Computed values

When MgAuSb (P63mc) is calculated with DFT-PBEsol, the V/N is 22.3 Å³ per atom.

When Rh5Al3 (Cmmm) (-0.5% biaxial strain in the (001) plane) is calculated with DFT-PBEsol, the density of states within about 0.2 eV of the Fermi energy is 0.639 states/eV per atom, the total energy per atom referenced to zero strain is 0.812 meV atom⁻¹ and the mean in-plane stress (negative in compression) is -1.830 GPa.

When TiPd3 (Pmmn, orthorhombic) (-1.5% biaxial strain in the (001) plane) is calculated with MACE-MPA-0 (machine-learned potential), the total energy per atom referenced to zero strain is 6.050 meV atom⁻¹ and the mean in-plane stress (negative in compression) is -4.351 GPa.

We ran evGW0@r²SCAN on SbNS2Cl6 (Immm, orthorhombic) and found that its calculated E_g^dir is 4.641 eV.